Hf3CuSi3 (C2/m) by r2SCAN meta-GGA → E_f -0.77 eV atom⁻¹